Q: What does r2SCAN meta-GGA give for Li on the Ga site (next to 5 Ga) in CePdGa₆ in P4/mmm, tetragonal (1 in 24) (remark: doubtful: the cells may be in different spin or electronic states, so their differences needn't come from the stated change)?
A: The total spin moment per cell is 3.776 μB.

Task: estimate the optB88-vdW result for the (010) facet of InGa₂P₂Sb in Imm2, orthorhombic (4.1 Å film) (remark: doubtful: it includes the strain energy of another functional's geometry).
Answer: surface energy 0.57 J/m^2